Calculated properties

crystal	space group	system	functional	result
Bi3NbO5Cl4	#11	-	r2SCAN+rVV10	density 6.41 g/cm³; energy above competing phases 76 meV/atom; cohesive energy 4.38 eV/atom
BaSnS3	#62	-	r2SCAN+rVV10	volume 24.5 Å³/atom
Na5WSbSe2S6	I-4	-	r2SCAN meta-GGA	density 3.26 g/cm³; energy above competing phases 13 meV/atom; cohesive energy 3.51 eV/atom
MgZnBeTe3	#1	-	HSEsol	magnetic moment 0.00 μB/atom
Co5Ir4	#63	-	r2SCAN meta-GGA	formation energy 0.03 eV/atom
CsTa3SnSb2	#12	-	r2SCAN+rVV10	bulk modulus 49 GPa
LaNiSnH2(10-12) surface	#194	no spin	r2SCAN meta-GGA	surface energy 1.05 J/m2
RuSn2H6(311) surface	#225	-	r2SCAN+rVV10	surface energy 0.05 J/m2